Computed values

When Zn5S2Te3 in I-4m2 is calculated with PET-OMat-S (machine-learned potential), the formation energy from the elements is -0.57 eV per atom.
When U4N4ICl3 in I4mm is calculated with SevenNet-l3i5 (machine-learned potential), the bulk modulus B is 20 GPa.